Computed values

[LDA] ordered SnS1.25Se0.75 (Pm, #6), Pm configuration, 33% heteroatomic pairs (remark: doubtful: it includes the strain energy of another functional's geometry): E − E(Pm order, 50% unlike pairs) = 2.562 meV/atom
[PBE] MgZnGe2O4 (Pm), Pm order with 42% unlike pairs (remark: doubtful: it includes the strain energy of another functional's geometry): E − E(Pm order, 50% unlike pairs) = -80.03 meV/atom
[PBE0] InGa2As3 (Cm) (remark: doubtful: it includes the strain energy of another functional's geometry): E − E(Pm order, 50% unlike pairs) = 7.347 meV/atom
[r2SCAN+rVV10] ordered MoS1.25Se0.75 (Pm, #6), Pm configuration, 35% heteroatomic pairs (remark: doubtful: it includes the strain energy of another functional's geometry): E − E(Pm order, 50% unlike pairs) = 5.995 meV/atom